Simulation summary

With r2SCAN, we obtain for Li5ZrN3 (space group Imm2) a net magnetic moment μ of 0.00 μB per atom.

With r2SCAN, we obtain for TaVGa (space group Cmcm, orthorhombic) a net magnetic moment μ of 0.00 μB per atom.

With r2SCAN+U, we obtain for K3NaFeCl6 (space group P2_1/m, monoclinic) (remark: the magnetic order is undecided) a net magnetic moment μ of 0.36 μB per atom.

With HSE06+D3, we obtain for BaZr2SnSe6 (space group P2_1/m, monoclinic) a net magnetic moment μ of 0.00 μB per atom.

With r2SCAN+rVV10, we obtain for Bi4SnTe7 (space group P3m1, trigonal) a net magnetic moment μ of 0.00 μB per atom.

With r2SCAN+rVV10, we obtain for AgAlS2 (space group R-3m, rhombohedral) a net magnetic moment μ of 0.00 μB per atom.

Calculations on RhTeCl (space group C2/m, monoclinic) with r2SCAN+rVV10 yield a net magnetic moment μ of 0.00 μB per atom.

Calculations on KLaNbMoO6 (space group C2/c, monoclinic) with r2SCAN yield a net magnetic moment μ of 0.00 μB per atom.

Calculations on MgZnGa (space group P4/nmm, tetragonal) with r2SCAN yield a net magnetic moment μ of 0.00 μB per atom.

With r2SCAN, we obtain for In3GaS4 (space group R3m, rhombohedral) a net magnetic moment μ of 0.00 μB per atom.

With PBEsol, we obtain for Ag3Sb (space group Cmcm) a net magnetic moment μ of 0.00 μB per atom.

Calculations on KBaBe4As4 (space group P4/mmm, tetragonal) with PBE yield a net magnetic moment μ of 0.00 μB per atom.

With HSE06, we obtain for NaLiTiO3 (space group C2, monoclinic) a net magnetic moment μ of 0.00 μB per atom.

Calculations on YFeH3 (space group Cmcm, orthorhombic) with PBEsol (remark: the magnetic order is undecided) yield a net magnetic moment μ of 0.00 μB per atom.

Calculations on BaTl (space group Pm-3m, cubic) with r2SCAN yield a net magnetic moment μ of 0.00 μB per atom.

Calculations on SiBrF3 (space group R3m) with HSE06 yield a net magnetic moment μ of 0.00 μB per atom.

With PBE, we obtain for Lu2NCl3 (space group C2/c, monoclinic) a net magnetic moment μ of 0.00 μB per atom.

With HSE06, we obtain for ZnPdF6 (space group R-3, rhombohedral) a net magnetic moment μ of 0.00 μB per atom.

With r2SCAN, we obtain for KSnAs (space group P6_3mc, hexagonal) a net magnetic moment μ of 0.00 μB per atom.

With PBE, we obtain for PtAuZn2 (space group I4/mmm, tetragonal) a net magnetic moment μ of 0.00 μB per atom.

With HSE06, we obtain for PbMg2F6 (space group P4/mmm, tetragonal) a net magnetic moment μ of 0.00 μB per atom.

Calculations on CaMgBe2Se4 (space group I-4, tetragonal) with HSE06 yield a net magnetic moment μ of 0.00 μB per atom.

Calculations on AgRuO3 (space group Fd-3m, cubic) with r2SCAN yield a net magnetic moment μ of 0.00 μB per atom.

With PBE, we obtain for LuCo4P3 (space group P4/mmm) a net magnetic moment μ of 0.00 μB per atom.

With PBE, we obtain for Li2(BF4)F (space group P-42m) a net magnetic moment μ of 0.00 μB per atom.

With r2SCAN+rVV10, we obtain for NaLiTe (space group Pnma, orthorhombic) a net magnetic moment μ of 0.00 μB per atom.

With r2SCAN, we obtain for Li2NdPb6 (space group F-43m) (remark: 4f moments left out) a net magnetic moment μ of 0.00 μB per atom.

With r2SCAN+rVV10, we obtain for Rb2AgGdCl6 (space group Fm-3m) (remark: the magnetic order is undecided) a net magnetic moment μ of 0.70 μB per atom.

Calculations on Mn2FeSb2 (space group Pnma, orthorhombic) with r2SCAN yield a net magnetic moment μ of 0.00 μB per atom.

Calculations on CrVMo2O6 (space group R-3, rhombohedral) with r2SCAN+U yield a net magnetic moment μ of 0.00 μB per atom.

Calculations on SmDy2O4I (space group Cmcm, orthorhombic) with PBE (remark: 4f moments left out) yield a net magnetic moment μ of 0.00 μB per atom.

With HSEsol, we obtain for CsTbZnSe3 (space group Cmcm, orthorhombic) (remark: 4f moments left out) a net magnetic moment μ of 0.00 μB per atom.